With MS2, we obtain for SrMg2CuGa (I4mm) a density of states within about 0.2 eV of the Fermi energy of 0.661 states/eV per atom.
With DFT-LDA, we obtain for tetragonal SrZrAg2 (P4/mmm) a density of states within about 0.2 eV of the Fermi energy of 1.051 states/eV per atom and an average Fermi velocity of 2.735 10⁵ m/s.
With LDA (VWN), we obtain for rhombohedral La2NiZn (R3m) a density of states within about 0.2 eV of the Fermi energy of 1.177 states/eV per atom and an average Fermi velocity of 2.295 10⁵ m/s.
Calculations on IrZnGa (P-62m) with DFT (PBEsol) yield a density of states within about 0.2 eV of the Fermi energy of 0.381 states/eV per atom, a G_VRH of 52.21 GPa, an E_VRH of 142.4 GPa, a C11 of 269.4 GPa, a C12 of 181.5 GPa and a C13 of 114.6 GPa.
Calculations on monoclinic Mg2La2Ag2Si3Ge (C2) with DFT (PBEsol) yield a density of states within about 0.2 eV of the Fermi energy of 0.454 states/eV per atom.
Calculations on monoclinic TiTa2NbC2 (Pm) with DFT (PBEsol) yield a density of states within about 0.2 eV of the Fermi energy of 0.641 states/eV per atom, a direction-averaged Drude plasma frequency of 3.567 eV and a direction-averaged ρλ of 12.81 10⁻¹⁶ Ω m².
Calculations on Ta2TiV2N5 (P3m1) with DFT (r2SCAN) yield a density of states within about 0.2 eV of the Fermi energy of 0.297 states/eV per atom.
With LAK, we obtain for PdIn (Pm-3m) a density of states within about 0.2 eV of the Fermi energy of 0.327 states/eV per atom and an average Fermi velocity of 10.86 10⁵ m/s.
With WC, we obtain for TbSH (P4/nmm) a density of states within about 0.2 eV of the Fermi energy of 2.356 states/eV per atom, a spin polarization near the Fermi level of -98.78 % and a highest spin moment of any atom of 5.894 μ_B.
Calculations on rhombohedral SrPtAl2 (R3m) with DFT (PBEsol) yield a density of states within about 0.2 eV of the Fermi energy of 0.509 states/eV per atom, an average Fermi velocity of 5.265 10⁵ m/s, a G_VRH of 37.18 GPa, an E_VRH of 94.08 GPa, a C11 of 165.2 GPa and a C12 of 60.53 GPa.
With DFT-LDA, we obtain for ZnPSe (Pmn21) a density of states within about 0.2 eV of the Fermi energy of 0.363 states/eV per atom.
Calculations on tetragonal HfMo2CN2 (I4mm) (constrained to the HfNb2CN2 lattice) with DFT (PBEsol) yield a density of states within about 0.2 eV of the Fermi energy of 0.475 states/eV per atom, a direction-averaged Drude plasma frequency of 5.660 eV, a Drude ħω_p (ab-plane component) of 6.836 eV, a ħω_p,c of 1.628 eV, a direction-averaged ρλ of 9.358 10⁻¹⁶ Ω m² and an ab-plane ρ × λ of 6.429 10⁻¹⁶ Ω m².
Calculations on tetragonal VCuAl2 (P4/mmm) with DFT-LDA yield a density of states within about 0.2 eV of the Fermi energy of 0.403 states/eV per atom and an average Fermi velocity of 3.800 10⁵ m/s.
Calculations on tetragonal VAg (P4/nmm) with DFT (PBEsol) yield a density of states within about 0.2 eV of the Fermi energy of 0.960 states/eV per atom.
Calculations on hexagonal Pt2B (P63/mmc) with DFT (PBEsol) yield a density of states within about 0.2 eV of the Fermi energy of 0.572 states/eV per atom, a direction-averaged Drude plasma frequency of 6.018 eV, a Drude ħω_p (ab-plane component) of 6.253 eV, a ħω_p,c of 5.517 eV, a direction-averaged ρλ of 7.891 10⁻¹⁶ Ω m² and an ab-plane ρ × λ of 7.321 10⁻¹⁶ Ω m².
With DFT (PBEsol), we obtain for SnGe8C (R3m) a density of states within about 0.2 eV of the Fermi energy of 0.104 states/eV per atom.
With rVV10, we obtain for 1T-platinum diselenide (P-3m1) (+1% uniaxial deformation along [11-20]) a density of states within about 0.2 eV of the Fermi energy of 0.271 states/eV per atom, an average Fermi velocity of 3.962 10⁵ m/s, a strain energy of 0.783 meV/atom and a longitudinal stress in uniaxial tension (+) or compression (−) of 1.128 GPa.
Calculations on orthorhombic Ti4TaV3Mn2 (Amm2) (+1% uniaxial deformation along [100]) with r2SCAN+SOC yield a density of states within about 0.2 eV of the Fermi energy of 1.255 states/eV per atom, a strain energy of 0.731 meV/atom and a longitudinal stress in uniaxial tension (+) or compression (−) of 1.595 GPa.
With r2SCAN+SOC, we obtain for rhombohedral PbSi8C (R3m) a density of states within about 0.2 eV of the Fermi energy of 0.112 states/eV per atom.
With optB86b-vdW, we obtain for Al4RhNi (I422) a density of states within about 0.2 eV of the Fermi energy of 0.433 states/eV per atom.
Calculations on Ir3Pt (P4/mmm) with DFT-LDA yield a density of states within about 0.2 eV of the Fermi energy of 0.990 states/eV per atom and an average Fermi velocity of 5.185 10⁵ m/s.
Calculations on tetragonal YPt2Pd (P4/mmm) with AM05 yield a density of states within about 0.2 eV of the Fermi energy of 0.727 states/eV per atom and an average Fermi velocity of 3.793 10⁵ m/s.
With optB86b-vdW, we obtain for V2Al3 (C2/m) a density of states within about 0.2 eV of the Fermi energy of 0.398 states/eV per atom.
With hybrid DFT (HSE06), we obtain for monoclinic ordered Zr0.25Ti0.75Si (Cm) (+1% uniaxial deformation along [100]) a density of states within about 0.2 eV of the Fermi energy of 0.241 states/eV per atom, a strain energy of 0.836 meV/atom and a longitudinal stress in uniaxial tension (+) or compression (−) of 1.821 GPa.